Simulation summary

[r2SCAN meta-GGA] orthorhombic InRhMg₃ (100) [Cmcm]: surface energy = 1.04 J/m2
[r2SCAN meta-GGA] trigonal Al₂MoTi₃ (101̄0) [P3̄m1]: surface energy = 2.42 J/m2
[r²SCAN+rVV10] orthorhombic ZrP₂ (102) [Pnma]: surface energy = 1.44 J/m2
[DFT (PBEsol)] MgZn2-type Tc₂Zr (101̄1): surface energy = 2.81 J/m2
[r²SCAN+rVV10] monoclinic ordered In₀.₂₅Ga₁.₇₅Se₅ (201̄) [Cm]: surface energy = 0.16 J/m2
[r2SCAN meta-GGA] trigonal Cu₁₈Sr₁₇LiP₁₈ (101̄0) [P3m1]: surface energy = 0.83 J/m2
[r²SCAN+rVV10] monoclinic InTe₂Se (101̄) [P2₁/m]: surface energy = 0.31 J/m2
[r2SCAN meta-GGA] Y2Co2O7 [Fd-3m], (110) surface: surface energy = 1.36 J/m2